With LC-ωPBE-D3(BJ)/SMD//B3LYP-D4 with no outer waters, we obtain for the aqueous half-reaction [Pd(OH)3(H2O)3]⁺ + 2 H⁺ + 2 e⁻ ⇌ [Pd(OH)(H2O)3]⁺ + 2 H2O (remark: the same calculation in ωB97M-V/SMD missed its lab check; the method's mean absolute error on like measurements is 0.44 V) a standard-state reduction potential referenced to SHE of 1.77 V.

Calculations on the aqueous half-reaction [MoOF(OH)2(H2O)2] + e⁻ ⇌ [MoF(OH)4(H2O)]⁻ with ωB97M-V/SMD//B3LYP-D4 with 12 explicit outer waters (remark: the method's mean absolute error on like measurements is 0.19 V) yield a standard-state reduction potential referenced to SHE of -0.64 V.

Calculations on the reduction half-reaction [Fe(OH)₂(H₂O)₄]⁺ + H⁺ + e⁻ ⇌ [Fe(OH)(H₂O)₅]⁺ in aqueous solution with PBE0-D3(BJ)/SMD//B3LYP-D4 with 12 explicit outer waters (remark: the method's mean absolute error on like measurements is 0.19 V) yield a standard-state reduction potential referenced to SHE of 0.78 V.

With PBE0-D3(BJ)/SMD//B3LYP-D4 with no outer waters, we obtain for the aqueous half-reaction [WO(OH)3(H2O)2] + H⁺ + e⁻ ⇌ [W(OH)4(H2O)2] (remark: the same calculation in ωB97M-V/SMD missed its lab check; the method's mean absolute error on like measurements is 0.38 V) a standard-state reduction potential referenced to SHE of -0.91 V.

Calculations on the aqueous half-reaction [SnCl3(H2O)3]⁺ + 2 e⁻ ⇌ [SnCl3]⁻ + 3 H2O with PBE0-D3(BJ)/SMD//B3LYP-D4 with no outer waters and a literature proton hydration energy (remark: the same calculation in ωB97M-V/SMD missed its lab check; the method's mean absolute error on like measurements is 0.38 V) yield a standard-state reduction potential referenced to SHE of 0.65 V.

Calculations on the aqueous half-reaction [Ru(H2PO4)(H2O)5]²⁺ + e⁻ ⇌ [Ru(H2PO4)(H2O)5]⁺ (ligand, in any protonation state: phosphate) with LC-ωPBE-D3(BJ)/SMD//B3LYP-D4 with no outer waters and a literature proton hydration energy (remark: the same calculation in ωB97M-V/SMD missed its lab check; the method's mean absolute error on like measurements is 0.44 V) yield a standard-state reduction potential referenced to SHE of 0.45 V.

With ωB97M-V/SMD//B3LYP-D4 with 12 explicit outer waters, we obtain for the aqueous half-reaction [Ir(OH)2(H2O)4]²⁺ + e⁻ ⇌ [Ir(OH)2(H2O)4]⁺ (remark: the method's mean absolute error on like measurements is 0.19 V) a standard-state reduction potential referenced to SHE of 1.07 V.

Calculations on the aqueous half-reaction [Co(NO3)(H2O)5]²⁺ + e⁻ ⇌ [Co(NO3)(H2O)5]⁺ (ligand, in any protonation state: nitrate) with r2SCAN-D4/SMD//B3LYP-D4 with 12 explicit outer waters (remark: the method's mean absolute error on like measurements is 0.30 V) yield a standard-state reduction potential referenced to SHE of 1.01 V.

Calculations on the aqueous half-reaction [MnO4]⁻ + e⁻ ⇌ [MnO4]²⁻ with ωB97M-V/SMD//B3LYP-D4 with no outer waters and a literature proton hydration energy (remark: this method missed its lab check; the method's mean absolute error on like measurements is 0.49 V) yield a standard-state reduction potential referenced to SHE of 1.02 V.

Calculations on the aqueous half-reaction [MoOCl2(H2O)3] + e⁻ ⇌ [MoCl2(OH)2(H2O)2]⁻ with ωB97M-V/C-PCM//B3LYP-D4 with no outer waters and a literature proton hydration energy (remark: the same calculation in ωB97M-V/SMD missed its lab check) yield a standard-state reduction potential referenced to SHE of -0.39 V.

Calculations on the aqueous half-reaction [SnCl3(OH)2(H2O)]⁻ + 2 H⁺ + 2 e⁻ ⇌ [SnCl3]⁻ + 3 H2O with r2SCAN-D4/SMD//B3LYP-D4 with no outer waters (remark: the same calculation in ωB97M-V/SMD missed its lab check; the method's mean absolute error on like measurements is 0.26 V) yield a standard-state reduction potential referenced to SHE of 0.38 V.

With PBE0-D3(BJ)/SMD//B3LYP-D4 with 12 explicit outer waters, we obtain for the aqueous half-reaction [RuO4] + H2O + H⁺ + e⁻ ⇌ [RuO3(OH)(H2O)] (remark: the method's mean absolute error on like measurements is 0.19 V; spin-contaminated) a standard-state reduction potential referenced to SHE of 1.32 V.

Calculations on the aqueous half-reaction [VCl(H2O)5]²⁺ + e⁻ ⇌ [VCl(H2O)5]⁺ with ωB97M-V/SMD//B3LYP-D4 with no outer waters and a literature proton hydration energy (remark: this method missed its lab check; the method's mean absolute error on like measurements is 0.49 V) yield a standard-state reduction potential referenced to SHE of 0.49 V.

With ωB97M-V/SMD//B3LYP-D4 with 12 explicit outer waters, we obtain for the aqueous half-reaction [VO(H2O)5]²⁺ + e⁻ ⇌ [V(OH)2(H2O)4]⁺ (remark: the method's mean absolute error on like measurements is 0.19 V; a structure keeps a stray imaginary mode) a standard-state reduction potential referenced to SHE of 0.44 V.

With ωB97M-V/SMD//B3LYP-D4 with 12 explicit outer waters plus a DLPNO-CCSD(T) correction found without them, we obtain for the cathodic reaction of [SbF₃(OH)₃]⁻ with 2 H⁺ and 2 e⁻ to give [SbF₃(OH)]⁻ and 2 H₂O in aqueous media (remark: the method's mean absolute error on like measurements is 0.09 V) a standard-state reduction potential referenced to SHE of 0.39 V.

Calculations on the aqueous half-reaction [RuOF4(H2O)] + 2 e⁻ ⇌ [RuF4(OH)2]²⁻ with ωB97M-V/SMD//B3LYP-D4 with 12 explicit outer waters (remark: the method's mean absolute error on like measurements is 0.19 V; spin-contaminated) yield a standard-state reduction potential referenced to SHE of 2.07 V.

Calculations on the aqueous half-reaction [Sn(OH)2(H2O)4]²⁺ + 2 e⁻ ⇌ [Sn(OH)2(H2O)] + 3 H2O with PBE0-D3(BJ)/SMD//B3LYP-D4 with 12 explicit outer waters (remark: the method's mean absolute error on like measurements is 0.19 V) yield a standard-state reduction potential referenced to SHE of 0.09 V.

Calculations on the aqueous half-reaction [MoF(OH)3(H2O)2] + H⁺ + e⁻ ⇌ [MoF(OH)2(H2O)3] with PBE0-D3(BJ)/SMD//B3LYP-D4 with no outer waters (remark: the same calculation in ωB97M-V/SMD missed its lab check; the method's mean absolute error on like measurements is 0.38 V) yield a standard-state reduction potential referenced to SHE of -0.37 V.

With PBE0-D3(BJ)/SMD//B3LYP-D4 with no outer waters, we obtain for the aqueous half-reaction [MoF(OH)4(H2O)]⁻ + H⁺ + e⁻ ⇌ [MoF(OH)3(H2O)2]⁻ (remark: the same calculation in ωB97M-V/SMD missed its lab check; the method's mean absolute error on like measurements is 0.38 V) a standard-state reduction potential referenced to SHE of -0.61 V.

Calculations on the aqueous half-reaction [VO2Cl2(OH)]²⁻ + H⁺ + e⁻ ⇌ [VOCl2(OH)2]²⁻ with ωB97M-V/C-PCM//B3LYP-D4 with no outer waters (remark: the same calculation in ωB97M-V/SMD missed its lab check) yield a standard-state reduction potential referenced to SHE of 0.98 V.

With PBE0-D3(BJ)/SMD//B3LYP-D4 with 12 explicit outer waters, we obtain for the aqueous half-reaction [MoOCl(OH)2(H2O)2] + H⁺ + e⁻ ⇌ [MoCl(OH)3(H2O)2] (remark: the method's mean absolute error on like measurements is 0.19 V) a standard-state reduction potential referenced to SHE of -0.12 V.

With ωB97M-V/C-PCM//B3LYP-D4 with no outer waters and a literature proton hydration energy, we obtain for the aqueous half-reaction [RuO2(H2O)4]²⁺ + 2 e⁻ ⇌ [Ru(OH)4(H2O)2] (remark: the same calculation in ωB97M-V/SMD missed its lab check) a standard-state reduction potential referenced to SHE of 2.09 V.

With PBE0-D3(BJ)/SMD//B3LYP-D4 with 12 explicit outer waters, we obtain for the reduction half-reaction [VOF₂(H₂O)₃]⁺ + H⁺ + e⁻ ⇌ [VF₂(OH)(H₂O)₃]⁺ in aqueous solution (remark: the method's mean absolute error on like measurements is 0.19 V) a standard-state reduction potential referenced to SHE of 0.91 V.

With LC-ωPBE-D3(BJ)/SMD//B3LYP-D4 with no outer waters, we obtain for the aqueous half-reaction [MoOCl2(OH)2(H2O)]⁻ + H⁺ + e⁻ ⇌ [MoCl2(OH)3(H2O)]⁻ (remark: the same calculation in ωB97M-V/SMD missed its lab check; the method's mean absolute error on like measurements is 0.44 V) a standard-state reduction potential referenced to SHE of 0.01 V.